At the WC level, tetragonal Rb₂AuI in No. 123 (in the Rb₂AuBr lattice) shows a theoretical smallest direct gap of 2.137 eV.
At the DFT (r2SCAN) level, monoclinic LaYTa₂O₈ in No. 3 shows a theoretical smallest direct gap of 4.732 eV.
According to DFT-PBEsol, tetragonal CdAs₂ (cadmium diarsenide) in No. 98 (-3% biaxial (001) strain at constant perpendicular cell length) (remark: doubtful: the gap is so narrow that the bands may be crossed or inverted) has a theoretical smallest direct gap of 0.781 eV.
According to DFT-PBEsol, rhombohedral In₃NO₃ in No. 166 (remark: doubtful: the gap is so narrow that the bands may be crossed or inverted) has a theoretical smallest direct gap of 0.116 eV.